At the HSE06 on r2SCAN geometries level, an O atom (bonded to 1 In, 1 Ga and 1 Zn; 3.07 Å from the defect) at an O vacancy holding one H (charge -1; as H on metal; the missing O was bonded to 1 In, 1 Ga and 2 Zn; nearest metals Zn at 1.5 Å, Ga at 1.7 Å, Zn at 2.0 Å, In at 2.6 Å and Ga at 3.5 Å) in amorphous 1:3:6 indium-gallium-zinc oxide (remark: such values missed their lab check; a learned potential made the glass; metals trap two of the electrons, and in HSE06 such forms are almost never as stable as charge +1; the sign means little, as η is near 1) shows a ¹⁷O quadrupole coupling C_Q (eQV_zz/h) of 4.52 MHz.
According to rev-vdW-DF2 on r2SCAN+rVV10 geometries, one N2 molecule in amorphous Nb2O5 (at one cell's lowest site, centred 1.13 Å from the nearest atom of the undisturbed glass, closest contact N to O 2.66 Å) (remark: not checked against measurements; a learned potential made the glass; bonds of the glass change; the energy may include a settling of the glass) has a dissolution energy (referenced to the free gas, negative if favorable) of -0.33 eV.